Relaxed structures from a DFT study of Sc on Mg's site next to Ti on Mg's site in MgO (Fm-3m)

They can include metastable forms, forms that only their symmetry keeps from distorting, and reference structures, such as a clean host or a free molecule. Many lattices were held, and may come from another functional. Learned potentials proposed many of the starting structures, and made any amorphous part.

A supercell with the defect (78 Mg, 80 O, 1 Sc and 1 Ti atoms, charge +1, net moment 2 μB), relaxed in HSE06:
160
Lattice="4.2038 8.4076 -8.4076 8.4076 8.4076 4.2038 8.4076 -8.4076 4.2038" pbc="T T T"
Mg 4.204 6.278 -6.275
O 6.303 6.303 -6.303
Mg 8.416 6.302 -6.297
Mg 6.341 8.408 -6.258
O 8.419 8.408 -6.295
Mg 8.416 10.513 -6.297
O 8.408 2.099 -4.205
Mg 10.478 2.128 -4.206
O 2.102 4.206 -4.206
Mg 4.204 4.2 -4.199
O 6.304 4.201 -4.203
Mg 8.403 4.206 -4.204
O 10.514 4.202 -4.206
O 4.204 6.307 -4.205
Mg 6.308 6.3 -4.196
O 8.408 6.304 -4.204
Mg 10.511 6.308 -4.204
O 6.303 8.408 -4.202
Mg 8.416 8.408 -4.197
O 10.513 8.408 -4.202
O 8.408 10.511 -4.204
Mg 10.511 10.507 -4.204
O 10.514 12.613 -4.206
Mg 6.316 0 -2.1
O 8.411 0 -2.106
Mg 10.489 0 -2.083
O 12.614 0 -2.113
O 2.093 2.126 -2.094
Mg 4.221 2.111 -2.104
O 6.309 2.102 -2.101
Mg 8.405 2.103 -2.102
O 10.517 2.098 -2.111
Mg 12.612 2.129 -2.071
O 14.711 2.105 -2.099
O 4.203 4.204 -2.101
Mg 6.308 4.203 -2.103
O 8.41 4.201 -2.105
Mg 10.508 4.206 -2.103
O 12.612 4.204 -2.104
Mg 14.716 4.215 -2.093
O 6.305 6.304 -2.104
Mg 8.407 6.302 -2.108
O 10.51 6.303 -2.105
Mg 12.612 6.311 -2.102
O 14.712 6.307 -2.1
O 8.403 8.408 -2.109
Mg 10.511 8.408 -2.114
O 12.611 8.408 -2.101
Mg 14.709 8.408 -2.102
O 16.812 8.408 -2.102
Mg 8.407 10.513 -2.108
O 10.51 10.512 -2.105
Mg 12.612 10.504 -2.102
O 14.712 10.508 -2.1
Mg 10.508 12.609 -2.103
O 12.612 12.611 -2.104
Mg 14.716 12.6 -2.093
Mg 6.312 -2.103 0.001
O 8.411 -2.1 -0.003
Mg 10.507 -2.102 0.002
Mg 4.242 0 0.019
O 6.314 0 0.004
Mg 8.407 0 0.004
O 10.513 0 -0.004
Mg 12.609 0 0.015
O 4.206 2.104 0.001
Mg 6.312 2.103 0.001
O 8.411 2.1 -0.003
Mg 10.507 2.102 0.002
O 12.611 2.1 -0.001
Mg 14.716 2.108 0.007
Mg 2.141 2.155 0.022
Mg 4.212 4.213 0
O 6.308 4.204 -0.001
Mg 8.408 4.193 -0.01
O 10.51 4.202 -0.002
Mg 12.611 4.208 0.005
O 14.711 4.207 0.001
Mg 16.811 4.201 0
Mg 6.299 6.302 -0.011
O 8.408 6.303 -0.003
Mg 10.513 6.295 -0.018
O 12.606 6.309 0.005
Mg 14.712 6.308 0.001
O 16.816 6.309 -0.001
Mg 18.886 6.279 -0.002
Mg 8.39 8.408 -0.039
O 10.495 8.408 -0.027
Mg 12.611 8.408 0
O 14.712 8.408 0.002
Mg 16.798 8.408 -0.001
O 18.927 8.408 -0.004
Mg 10.513 10.52 -0.018
O 12.606 10.506 0.005
Mg 14.712 10.507 0.001
O 2.145 0 0.076
O 4.203 -4.204 2.102
Mg 6.299 -4.194 2.098
O 8.406 -4.197 2.101
Mg 10.513 -4.185 2.098
O 6.307 -2.102 2.102
Mg 8.407 -2.096 2.101
O 10.51 -2.1 2.101
Mg 12.611 -2.101 2.102
Mg 6.314 0 2.109
O 8.41 0 2.102
Mg 10.507 0 2.103
O 12.609 0 2.099
Mg 14.708 0 2.096
O 6.307 2.102 2.102
Mg 8.407 2.096 2.101
O 10.51 2.1 2.101
Mg 12.611 2.101 2.102
O 14.713 2.103 2.1
O 4.203 4.204 2.102
Mg 6.299 4.194 2.098
O 8.406 4.197 2.101
Mg 10.513 4.185 2.098
O 12.611 4.203 2.103
Mg 14.715 4.204 2.101
O 16.818 4.206 2.099
O 6.303 6.303 2.103
Mg 8.386 6.253 2.062
O 10.501 6.282 2.11
Mg 12.629 6.296 2.099
O 14.717 6.305 2.102
Mg 16.813 6.305 2.102
O 18.925 6.309 2.093
O 8.33 8.408 2.058
Ti 10.484 8.408 2.128
O 12.64 8.408 2.117
O 8.418 -6.31 4.193
Mg 8.408 -4.179 4.204
O 10.509 -4.197 4.206
O 8.408 -2.099 4.204
Mg 10.51 -2.096 4.204
O 12.611 -2.101 4.203
Mg 8.41 0 4.204
O 10.509 0 4.204
Mg 12.602 0 4.194
O 14.703 0 4.191
O 8.409 2.099 4.204
Mg 10.509 2.095 4.204
O 12.61 2.101 4.203
Mg 14.706 2.105 4.193
O 16.815 2.104 4.2
Mg 8.408 4.179 4.204
O 10.509 4.197 4.206
Mg 12.619 4.194 4.204
O 14.715 4.204 4.203
Mg 16.815 4.214 4.194
O 8.418 6.309 4.193
Mg 10.548 6.252 4.226
O 12.614 6.304 4.205
Sc 8.449 8.408 4.161
Mg 12.604 -2.106 6.302
Mg 14.666 0 6.268
Mg 12.604 2.106 6.302
O 14.711 2.104 6.307
Mg 16.794 2.155 6.266
